DFT results

Crystal & Symmetry & Theory & Remark & Result \\
\hline
Gd5V2O12 & C2 & r2SCAN+U and HSE06 & signs depend on the cell's orientation & piezoelectric stress coefficient e14 0.04 C/m2; piezoelectric stress coefficient e16 -0.07 C/m2; piezoelectric stress coefficient e21 0.19 C/m2; piezoelectric stress coefficient e22 1.11 C/m2; piezoelectric stress coefficient e23 0.42 C/m2; piezoelectric stress coefficient e25 -0.09 C/m2 \\
LaMgFeSnO6 & Pc & r2SCAN+U and HSE06 & signs depend on the cell's orientation & piezoelectric stress coefficient e11 0.47 C/m2; piezoelectric stress coefficient e12 -0.32 C/m2; piezoelectric stress coefficient e13 -0.55 C/m2; piezoelectric stress coefficient e15 -0.11 C/m2; piezoelectric stress coefficient e24 -0.18 C/m2; piezoelectric stress coefficient e26 -0.26 C/m2 \\
CaAgFeF6 & P4_2nm & r2SCAN+U and HSE06 & signs depend on the cell's orientation & piezoelectric stress coefficient e15 -0.01 C/m2; piezoelectric stress coefficient e31 -0.05 C/m2; piezoelectric stress coefficient e33 0.11 C/m2 \\
NbV2O6 & P1 & r2SCAN+U and HSE06 & signs depend on the cell's orientation & piezoelectric stress coefficient e11 -2.67 C/m2; piezoelectric stress coefficient e12 -0.70 C/m2; piezoelectric stress coefficient e13 -0.54 C/m2; piezoelectric stress coefficient e14 -0.32 C/m2; piezoelectric stress coefficient e15 -0.39 C/m2; piezoelectric stress coefficient e16 -0.16 C/m2 \\
bismuth magnesium titanate (Bi2MgTiO6) & R3 & DFT-r2SCAN & signs depend on the cell's orientation & piezoelectric stress coefficient e11 -0.15 C/m2; piezoelectric stress coefficient e14 0.92 C/m2; piezoelectric stress coefficient e15 2.97 C/m2; piezoelectric stress coefficient e22 1.96 C/m2; piezoelectric stress coefficient e31 2.39 C/m2; piezoelectric stress coefficient e33 3.13 C/m2 \\
half-Heusler titanium cobalt antimonide & F-43m & DFT-r2SCAN & signs depend on the cell's orientation & piezoelectric stress coefficient e14 -1.36 C/m2 \\
Zn2V3O8 & P1 & r2SCAN+U and HSE06 & signs depend on the cell's orientation & piezoelectric stress coefficient e31 0.35 C/m2; piezoelectric stress coefficient e32 0.14 C/m2; piezoelectric stress coefficient e33 0.05 C/m2; piezoelectric stress coefficient e34 -0.06 C/m2; piezoelectric stress coefficient e35 -0.33 C/m2; piezoelectric stress coefficient e36 -0.10 C/m2 \\
Sr2ZnP2 & Cmc21 & r2SCAN+rVV10 and r2SCAN & signs depend on the cell's orientation & piezoelectric stress coefficient e15 -0.08 C/m2; piezoelectric stress coefficient e24 -0.68 C/m2; piezoelectric stress coefficient e31 0.07 C/m2; piezoelectric stress coefficient e32 -1.26 C/m2; piezoelectric stress coefficient e33 0.93 C/m2 \\